When ZrB2 (space group P6/mmm) (AlB2-type structure, in shear on (10-10) along [0001], other stresses relaxed) is calculated with DFT (r2SCAN), the separation of the zirconium–boron neighbours most extended by the load when sheared to 17.5% strain is 2.819 Å, the separation of the zirconium–boron neighbours most extended by the load when sheared to 21% strain is 2.881 Å, the separation of the zirconium–boron neighbours most extended by the load when sheared to 24.5% strain is 2.942 Å, the separation of the zirconium–boron neighbours most extended by the load when sheared to 26.2% strain is 2.953 Å and the separation of the zirconium–boron neighbours most extended by the load when sheared to 27.1% strain is 2.960 Å.